{"compound": "hexagonal SrMnGe3", "space_group": "P6_3/mmc", "method": "PBE", "largest atomic moment [μB]": 2.41, "magnetisation [T]": 0.26, "size of the spin polarisation at Fermi level [%]": 20, "lead of parallel spins over the best other order [meV per magnetic atom]": 41}
{"compound": "hexagonal TaRhSn", "space_group": "P6_3/mmc", "method": "r2SCAN", "volume [Å³/atom]": 17.1}
{"compound": "Sr2Lu2S5", "space_group": "Amm2", "method": "HSE06", "theoretical least direct gap [eV]": 1.44}
{"compound": "trigonal Rb2GaH3", "space_group": "P-3m1", "method": "HSEsol", "theoretical least direct gap [eV]": 1.46, "density [g/cm³]": 3.03, "energy above competing phases [meV/atom]": 52}
{"compound": "monoclinic K2LiFeCl6", "space_group": "P2_1/c", "method": "r2SCAN+U+rVV10", "theoretical least direct gap [eV]": 0.64}
{"compound": "cubic Cs2CdPdF6", "space_group": "Fm-3m", "method": "r2SCAN", "density [g/cm³]": 5.71, "energy above competing phases [meV/atom]": 17, "cohesive energy [eV/atom]": 3.60}
{"compound": "orthorhombic RhO(OH)", "space_group": "P2_12_12_1", "system": "spin polarization neglected", "method": "r2SCAN+rVV10", "energy of formation [eV/atom]": -1.06}
{"compound": "tetragonal Lu2Ge2O7", "method": "HSE06", "net moment [μB/atom]": 0.00}